formula, space group, functional, remark, "E_mix (ref. La2Pd and La2Co, both R-3m) [meV/atom]"
CoLa8Pd3, R-3m, SOGGA, doubtful: the cell and its end members may not have kept one structure, -6.212